Calculated properties

At the r²SCAN level, cubic BeCu₂ [Fm3̄m] (along: 1 0 0) shows an ideal tensile strength along a cube axis of 24.5 GPa and a tensile strain at the peak stress of 28 %.

According to r²SCAN, cubic Ir₃ScB [Pm3̄m] (along: 1 0 0) has an ideal tensile strength along a cube axis of 43.2 GPa and a tensile strain at the peak stress of 24 %.

At the r²SCAN level, PtCu22Au4 [F-43m] (along: 1 0 0) shows an ideal tensile strength along a cube axis of 16.7 GPa and a tensile strain at the peak stress of 20 %.